Computed values

## ordered Cd$_{0.5}$Zn$_{0.5}$Se (space group No. 122), Cd interstitial
r2SCAN+rVV10 with HSE06 band edges results
remark: further charges may be stable
(2+/+) double donor level above the valence band: 1.69 eV
(2+/+) double donor level below the conduction band: 0.21 eV